DFT results

Crystal & Case & Theory & Remark & Result \\
\hline
low quartz (O$_{2}$Si) & C$_{\mathrm{O}}$–S$_{\mathrm{O}}$, charge 0, atom: C with 1 S at 1.78 Å and 2 Si at 1.79 Å, part of the defect & PBEsol ΔSCF on r²SCAN geometries & such values missed their lab check; less sure, as charge may have moved towards the hole & C 1s binding energy minus that of carbon substituting for silicon in charge state 0 -8.78 eV \\
Zr(NMe2)4 adsorbed on hydroxylated monoclinic HfO2(-111), with 2.3 terminal OH and 2.3 bridging OH per nm² & intact molecule, surface coverage 0.76 nm^-2 & ωB97M-V//r²SCAN+rVV10 & not checked against measurements; at best metastable, as a reacted form is lower in r2SCAN+rVV10 & adsorption energy, negative when adsorption is favourable -3.41 eV \\
aqueous etch step in which H2O, aided by ethylenediamine (en), breaks the Ge-Si bond of the SiGe model cluster GeH$_{2}$(SiH$_{3}$)-SiH$_{3}$ & 3 more waters included explicitly, 1 mol dm⁻³ etchant, proceeds directly with no adduct & ωB97M-V/SMD//B3LYP-D4 & this method missed its lab check; no saddle was found, so a constrained structure stands in for it & ΔG(TS1) vs. separated reactants (Ge-O forms, Ge-Si breaks, 25 °C) 141.5 kJ mol⁻¹ \\
the aqueous cleavage of the Si-N bond of Si(NH2)3-NHSiH3 (a cluster model of silicon nitride) by water & 3 further explicit waters, in pure water, associative path & r²SCAN-D4/SMD//B3LYP-D4 & this method missed its lab check; the change with temperature is unreliable; ωB97M-V's Si-N barriers are far below those from measured etch rates & log10(k$_{Eyring}$/s⁻¹) per bond at 80 °C in pure water 2.0; log10(k$_{Eyring}$/s⁻¹) per bond at 160 °C in pure water 2.5 \\